Simulation summary

With r²SCAN+rVV10, we obtain for C2/c Cu6Sn5(100) on Fd-3m Ge(110) a shortest interfacial contact distance of 2.38 angstrom and an interface dipole Δ of 0.02 eV.